Relaxed structures from a DFT study of the aqueous equilibrium [TiO(OH)4]²⁻ + C6H5NO2 ⇌ [TiO(C6H4NO2)(OH)3]²⁻ + H2O; ligand, in any protonation state: picolinate

They can include metastable forms and fragments. Learned potentials proposed many of the starting structures.

A dissolved species (6 C, 7 H, 1 N, 6 O and 1 Ti atoms, charge -2, singlet), relaxed in B3LYP-D4 in a continuum of water:
21
pbc="F F F"
Ti 1.038 -0.388 1.83
N -0.357 0.365 0.075
C -1.199 1.389 0.258
C -2.03 1.868 -0.757
C -1.976 1.256 -2.009
C -1.096 0.188 -2.197
C -0.3 -0.233 -1.129
C 0.672 -1.397 -1.279
O 1.332 -1.715 -0.248
O 0.752 -1.957 -2.398
H -1.208 1.84 1.253
H -2.701 2.705 -0.559
H -2.61 1.602 -2.828
H -1.019 -0.321 -3.157
O 0.521 0.766 2.948
O -0.341 -1.76 2.089
O 2.427 0.667 0.919
O 2.36 -1.515 2.743
H 2.813 0.214 0.156
H -0.303 -2.472 1.434
H 3.228 -1.102 2.854

A dissolved species (6 C, 7 H, 1 N, 6 O and 1 Ti atoms, charge -2, singlet), relaxed in B3LYP-D4 in a continuum of water:
21
pbc="F F F"
Ti 1.547 -1.516 1.085
N -0.01 0.098 -0.279
C 0.128 0.549 -1.528
C -0.81 1.398 -2.124
C -1.928 1.782 -1.383
C -2.069 1.308 -0.076
C -1.081 0.465 0.44
C -1.159 -0.088 1.853
O -0.2 -0.839 2.226
O -2.137 0.216 2.566
H 1.019 0.222 -2.072
H -0.659 1.745 -3.148
H -2.682 2.443 -1.815
H -2.926 1.583 0.538
O 0.325 -2.82 0.264
O 2.232 -2.469 2.301
O 2.348 0.225 1.552
O 2.718 -1.676 -0.489
H 3.505 -1.116 -0.445
H -0.221 -2.469 -0.453
H 2.062 0.958 0.99

A dissolved species (6 C, 7 H, 1 N, 6 O and 1 Ti atoms, charge -2, singlet), relaxed in B3LYP-D4 in a continuum of water:
21
pbc="F F F"
Ti -0.806 1.262 -1.485
N 0.417 -0.184 -0.07
C 1.646 -0.598 -0.401
C 2.389 -1.461 0.406
C 1.826 -1.908 1.601
C 0.544 -1.475 1.943
C -0.134 -0.609 1.081
C -1.534 -0.103 1.41
O -2.058 0.688 0.574
O -2.066 -0.495 2.475
H 2.047 -0.224 -1.345
H 3.388 -1.771 0.094
H 2.376 -2.585 2.259
H 0.064 -1.797 2.867
O 0.407 1.391 -2.648
O -0.185 2.679 -0.258
O -2.316 2.339 -2.12
O -1.736 -0.387 -2.038
H -0.703 2.717 0.559
H -2.185 3.295 -2.052
H -1.383 -0.774 -2.851

A dissolved species (6 C, 7 H, 1 N, 6 O and 1 Ti atoms, charge -2, singlet), relaxed in B3LYP-D4 in a continuum of water:
21
pbc="F F F"
Ti 0.133 1.208 -1.731
N 0.003 0.213 0.408
C -0.182 0.956 1.505
C -0.281 0.398 2.782
C -0.184 -0.987 2.914
C 0.01 -1.759 1.767
C 0.099 -1.124 0.526
C 0.313 -1.921 -0.756
O 0.391 -1.254 -1.828
O 0.4 -3.168 -0.666
H -0.254 2.035 1.355
H -0.432 1.046 3.647
H -0.257 -1.461 3.895
H 0.092 -2.844 1.823
O -0.067 2.786 -1.173
O 2.078 1.022 -1.5
O -1.75 0.626 -1.891
O 0.348 1.316 -3.677
H 2.392 0.117 -1.639
H -2.382 1.299 -1.601
H -0.472 1.495 -4.159

A dissolved species (6 C, 7 H, 1 N, 6 O and 1 Ti atoms, charge -2, singlet), relaxed in B3LYP-D4 in a continuum of water:
21
pbc="F F F"
Ti 0.698 -1.848 0.743
N 0.249 0.217 -0.325
C 1.113 0.747 -1.199
C 0.876 1.961 -1.847
C -0.308 2.644 -1.571
C -1.208 2.089 -0.66
C -0.896 0.87 -0.053
C -1.84 0.224 0.955
O -1.459 -0.868 1.464
O -2.917 0.813 1.212
H 2.026 0.178 -1.385
H 1.612 2.353 -2.551
H -0.528 3.597 -2.057
H -2.145 2.588 -0.413
O 1.284 -0.718 2.253
O -0.542 -2.593 -0.594
O 2.194 -2.074 0.001
O 0.404 -3.404 1.9
H 0.545 -0.378 2.777
H -0.097 -2.988 -1.357
H 0.937 -3.411 2.707

A dissolved species with 12 outer waters (6 C, 31 H, 1 N, 18 O and 1 Ti atoms, charge -2, singlet), relaxed in B3LYP-D4 in a continuum of water:
57
pbc="F F F"
Ti 0.163 0.098 -0.479
N 1.645 -1.268 0.728
C 2.793 -1.681 0.178
C 3.682 -2.525 0.847
C 3.353 -2.959 2.131
C 2.149 -2.536 2.697
C 1.32 -1.684 1.966
C 0.01 -1.177 2.542
O -0.565 -0.248 1.902
O -0.417 -1.701 3.598
H 3.004 -1.323 -0.831
H 4.609 -2.83 0.36
H 4.024 -3.619 2.685
H 1.848 -2.852 3.695
O 1.108 0.071 -1.88
O 1.066 1.578 0.495
O -1.351 1.268 -0.979
O -0.929 -1.479 -0.598
H 0.773 1.667 1.414
H -1.076 2.148 -1.277
H -1.054 -1.846 -1.498
O 0.996 -1.404 -4.095
H 1.079 -0.824 -3.288
H 1.001 -0.793 -4.847
O -3.161 -2.368 0.612
H -3.155 -2.143 1.569
H -2.301 -2.027 0.243
O -3.66 1.677 0.29
H -2.783 1.559 -0.182
H -3.969 2.564 0.055
O 2.753 2.133 -2.581
H 2.259 2.86 -2.143
H 2.181 1.346 -2.396
O 1.14 3.83 -0.96
H 1.656 4.487 -0.469
H 1.086 3.038 -0.354
O -1.544 -2.259 -3.304
H -0.682 -1.968 -3.68
H -2.082 -1.435 -3.23
O -2.791 1.033 2.844
H -1.945 0.61 2.557
H -3.189 1.335 1.997
O -2.995 0.057 -2.83
H -2.363 0.521 -2.225
H -3.697 -0.256 -2.215
O -4.803 -0.638 -0.768
H -4.269 -1.299 -0.26
H -4.545 0.221 -0.364
O -3.194 -1.696 3.363
H -2.227 -1.767 3.544
H -3.304 -0.728 3.234
O 3.725 1.679 0.102
H 2.766 1.584 0.352
H 3.663 1.803 -0.867
O 4.371 4.148 1.109
H 3.698 4.75 0.759
H 4.131 3.262 0.733

A dissolved species with 12 outer waters (6 C, 31 H, 1 N, 18 O and 1 Ti atoms, charge -2, singlet), relaxed in B3LYP-D4 in a continuum of water:
57
pbc="F F F"
Ti 0.167 0.13 -0.25
N 1.44 -1.118 1.286
C 2.628 -1.626 0.939
C 3.404 -2.383 1.82
C 2.917 -2.622 3.104
C 1.672 -2.099 3.46
C 0.961 -1.347 2.523
C -0.394 -0.75 2.86
O -0.894 0.035 2.001
O -0.933 -1.07 3.945
H 2.969 -1.421 -0.076
H 4.369 -2.772 1.493
H 3.495 -3.209 3.821
H 1.247 -2.264 4.45
O 1.266 -0.083 -1.526
O 0.986 1.699 0.607
O -1.278 1.222 -1.021
O -0.943 -1.466 -0.403
H 0.624 1.94 1.472
H -1.069 2.169 -1.059
H -0.833 -1.928 -1.25
O 3.594 1.814 -4.375
H 2.622 1.84 -4.196
H 3.691 1.239 -5.149
O -3.855 0.847 -0.299
H -3.846 -0.1 -0.038
H -2.925 1.004 -0.61
O 0.764 3.705 -1.274
H 0.846 3.167 -2.09
H 0.881 3.041 -0.551
O 1.029 1.847 -3.439
H 0.156 1.641 -3.824
H 1.141 1.143 -2.75
O -4.855 0.293 3.846
H -4.462 -0.6 3.712
H -4.258 0.868 3.313
O -1.578 0.648 -3.631
H -2.492 0.802 -3.909
H -1.55 0.851 -2.654
O -3.471 -2.087 3.299
H -2.601 -1.738 3.593
H -3.433 -2.025 2.315
O 3.716 1.858 0.403
H 3.882 1.371 -0.433
H 2.734 1.806 0.515
O 0.061 -1.655 -3.486
H 0.613 -1.197 -2.812
H -0.624 -0.98 -3.674
O -3.38 -1.801 0.533
H -3.784 -2.529 0.04
H -2.44 -1.722 0.178
O 3.919 0.326 -1.974
H 3.922 0.845 -2.808
H 2.964 0.112 -1.831
O -3.063 1.706 2.242
H -3.444 1.511 1.355
H -2.275 1.112 2.268
